Calculations on Li on Cd's site in HgCd3Se4 (P-43m) (in the growth that favours it most) with r²SCAN+rVV10 with HSE06 band edges (remark: further charges may be stable) yield a formation energy with the Fermi level at midgap of 0.45 eV.

With r²SCAN with HSE06 band edges, we obtain for V_O in Zn3InGaO6 (R3m, no. 160) (Wyckoff site 3a, (x, y, z) = (0, 0, 0.35), atomic chemical potentials minimizing the defect formation energy) a formation energy with the Fermi level at midgap of -0.44 eV.